DFT results

bare Cu(111) surface, surface Cu atom (bonded to 9 Cu, and to As of the adsorbate; level with the adsorbate-free surface's top heavy atom) beside intact adsorbed AsCl3, at a coverage of 1.14/nm²
functional: r²SCAN on r²SCAN+rVV10 geometries
remark: at best metastable, as a reacted form is lower
Bader charge of Cu (ground state): -0.07 e
Bader charge of Cu (with the core hole, counting its charge): 0.42 e